Formula; Case; Method; Remark; Transition level above valence band of amorphous Al2O3 (+2/0) [eV]; Transition level below conduction band of amorphous Al2O3 (+2/0) [eV]; Transition level above valence band of amorphous SiO2 (+2/0) [eV]; Transition level below conduction band of amorphous SiO2 (+2/0) [eV]
O vacancy in the vicinity of the a-SiO₂/a-Al₂O₃ interface; 3.1 Å deep in the a-SiO₂ layer measured from interface 1, bonded to 2 Si; HSE06 hybrid DFT; "one site in one model; includes a wider rearrangement of the stack; this method missed its lab check"; 1.94; 3.49; 2.46; 5.01